First-principles data

Q: What does MACE-MPA-0 (machine-learned potential) give for IrRh2Co2Pt3 (space group Fmmm)?
A: The heat of formation is -0.01 eV/atom.

Q: What does r²SCAN give for GaCu2Ag (space group P4/mmm) (cell parameters taken from AuCu2Ag)?
A: The elastic modulus C13 is 95.62 GPa, the elastic modulus C33 is 101.8 GPa, the elastic modulus C44 is 58.54 GPa, the VRH Poisson's ratio is 0.385, the polycrystalline P-wave velocity is 3.863 km s⁻¹ and the polycrystalline transverse sound velocity is 1.672 km s⁻¹.

Q: What does GGA-PBEsol give for Mg4HgTe5 (space group R-3m) (at 4 GPa)?
A: The electronic density of states near the Fermi level (within about 0.2 eV) is 0.214 states/eV per atom.

Task: estimate the MACE-MPA-0 (machine-learned potential) result for YbRuO3 (space group Pnma).
Answer: lowest optical-branch frequency at the BZ center (negative for an imaginary mode) 52.71 cm^-1

Task: estimate the GFN1-xTB (tight binding) result for GaAl2As3 (space group P3m1) (+1.2% isotropic strain within the (0001) plane).
Answer: V/N 22.8 Å³ per atom

Task: estimate the r²SCAN result for SnIn2GeP4 (space group Fmm2) (-1.5% biaxial strain in the (001) plane).
Answer: electronic density of states near the Fermi level (within about 0.2 eV) 0.106 states/eV per atom, strain energy 3.775 meV atom⁻¹ and average in-plane normal stress (+ tensile, − compressive) -1.611 GPa

Task: estimate the GGA-PBEsol result for RbKNaSb (space group P63mc).
Answer: heat of formation -0.42 eV/atom

Task: estimate the GGA-PBEsol result for RaMgBiH (space group P3m1).
Answer: V/N 27.2 Å³ per atom

Q: What does GGA-PBEsol give for Ag2InF5 (space group Cmcm) (+1% biaxial strain in the (010) plane)?
A: The computed band gap Eg is 0.88 eV.

Task: estimate the r²SCAN result for Zr2NiS4 (space group Cm) (uniaxial strain ε = -3% along [010]).
Answer: longest center-to-vertex distance in the Zr coordination polyhedron 2.984 Å and mean strain normal to the load axis 0.725 %

Task: estimate the PET-OMat-S (machine-learned potential) result for CoRu2Ag (space group P4/mmm).
Answer: elastic modulus C44 93.19 GPa, VRH Poisson's ratio 0.332, polycrystalline P-wave velocity 4.981 km s⁻¹, polycrystalline transverse sound velocity 2.500 km s⁻¹ and θD from the mean sound velocity 346.6 K

Q: What does GGA-PBEsol give for CsGeSbCl6 (space group P312) (remark: doubtful: the cell is unstable against strain in DFT)?
A: The GH is 3.57 GPa, the modulus of elasticity (Hill average) is 9.83 GPa, the elastic modulus C11 is 22.64 GPa, the elastic modulus C12 is 16.42 GPa, the elastic modulus C13 is 10.09 GPa and the elastic modulus C33 is 13.17 GPa.

Q: What does GGA-PBEsol give for MgBePb2P4 (space group I-4)?
A: The heat of formation is -0.03 eV/atom.

Q: What does N12 give for VCuCd2 (space group P4/mmm) (cell parameters taken from VCuGa2)?
A: The polycrystalline transverse sound velocity is 2.630 km s⁻¹ and the θD from the mean sound velocity is 373.0 K.

Task: estimate the HSE06 result for Au2CdSnS4 (space group I-42m).
Answer: heat of formation -0.25 eV/atom

Task: estimate the GGA-PBEsol result for FeNO4 (space group C2).
Answer: V/N 12.0 Å³ per atom

In experiments on CaSi2 (I41/amd), the density is 2.58 g/cm³ (α-ThSi2 type, high-pressure high-temperature synthesised form, X-ray diffraction) and a = 4.283, c = 13.52 Å (α-ThSi2 type, high-pressure high-temperature synthesised form, X-ray diffraction).
Q: What does GGA-PBEsol give for CaSi2 (space group I41/amd)?
A: The volumetric mass density is 2.662 g cm⁻³, the mean NN distance is 2.547 Å, the a is 4.224 Å, the c is 13.46 Å and the ⟨dNN⟩ (Ca site, 12-fold coordination) is 3.154 Å.

Task: estimate the GGA-PBEsol result for Hf4ZrTi3O4 (space group Cm) (-0.8% isotropic strain within the (010) plane).
Answer: V/N 13.8 Å³ per atom

Q: What does SevenNet-0 (machine-learned potential) give for HfRuGa2 (space group Cmcm) (remark: doubtful: it relaxed to a cell whose proportions differ from the given one's by over 8%)?
A: The heat of formation is -0.51 eV/atom.

Q: What does PET-OMat-S (machine-learned potential) give for CoNi (space group R-3m)?
A: The V/N is 10.8 Å³ per atom.

Task: estimate the GGA-PBEsol result for FePt2Mn6 (space group C2/m) (remark: not the ground state; doubtful).
Answer: heat of formation -0.07 eV/atom

Q: What does TM give for Nb2Co2GeSi (space group Pmc21) (at p = 16 GPa)?
A: The computed band gap Eg is 0.00 eV.

Q: What does MACE-MPA-0 (machine-learned potential) give for BaSe2S (space group P-421m)?
A: The heat of formation is -0.98 eV/atom.

Experiment gives ZnAl2O4 (Fd-3m) a formation enthalpy of -2071 kJ/mol (298 K).
Task: estimate the SevenNet-l3i5+D3(BJ) (machine-learned potential) result for ZnAl2O4 (space group Cmcm).
Answer: heat of formation -2.53 eV/atom

Task: estimate the GLLB-SC result for Ba2CdN2 (space group I4/mmm) (uniaxial strain ε = +1% along [110]) (remark: doubtful).
Answer: hole effective mass mh* harmonically averaged over directions 0.815 m0

Q: What does LDA give for Pt4S3SeTe4 (space group P3m1) (remark: doubtful)?
A: The electronic density of states near the Fermi level (within about 0.4 eV) is 0.534 states/eV per atom.

Task: estimate the LDA result for W2TiS2Se4 (space group P3m1) (uniaxial [11-20] strain of -3.6%, laterally clamped).
Answer: electronic density of states near the Fermi level (within about 0.2 eV) 0.224 states/eV per atom

Task: estimate the MS-B86bl result for Sb4As2SeS2 (space group P-1) (chemically ordered, C2/m).
Answer: electronic density of states near the Fermi level (within about 0.4 eV) 0.188 states/eV per atom

Task: estimate the OFR2 result for MgCo2BiO6 (space group R3).
Answer: electronic density of states near the Fermi level (within about 0.2 eV) 0.389 states/eV per atom

Q: What does r²SCAN+rVV10 give for ordered Sn0.5Ge0.5Se (space group Pmn21) (uniaxial strain ε = -0.5% along [100])?
A: The longest center-to-vertex distance in the Sn coordination polyhedron is 2.764 Å and the mean strain normal to the load axis is 0.218 %.

Task: estimate the r²SCAN result for Sr2Sc2O5 (space group P4/mmm).
Answer: V/N 14.4 Å³ per atom

Q: What does LDA+U give for MgVI4 (space group C2/m) (magnetic ordering: 120° spiral)?
A: The net spin moment is 0.00 μ_B/atom.